At the rev-vdW-DF2 level, ordered VW0.5Mo0.5S4 in Imm2 shows a N(E) within ~0.4 eV of E_F of 0.315 states/eV per atom, a DOS spin polarization near E_F of -16.74 % and a largest on-site spin moment of 0.681 μ_B.
At the PBEsol level, Hf2BAs in Cmcm shows a B_0 of 144 GPa.